Rh2GeBi (Pmc21) was studied in r2SCAN, where its mean atomic volume equals 18 A^3/atom.

LaPd5Sn (P4/mmm) was studied in r2SCAN, where its mean atomic volume equals 19 A^3/atom.